{"formula": "ZnO", "sg": "P6₃mc, no. 186", "case": "WZ structure, constant hydrostatic P = 4 GPa, (0001)[11̄00] shear loading, other σij relaxed, stress and strain referenced to the unsheared crystal at P", "xc": "r2SCAN", "separation of the zinc–oxygen neighbours most extended by the load when sheared to 0% strain [Å]": 1.965, "separation of the zinc–oxygen neighbours most extended by the load when sheared to 1.4% strain [Å]": 1.965, "separation of the zinc–oxygen neighbours most extended by the load when sheared to 3.5% strain [Å]": 1.965, "separation of the zinc–oxygen neighbours most extended by the load when sheared to 7% strain [Å]": 1.965, "separation of the zinc–oxygen neighbours most extended by the load when sheared to 10.5% strain [Å]": 1.967, "separation of the zinc–oxygen neighbours most extended by the load when sheared to 14% strain [Å]": 1.969}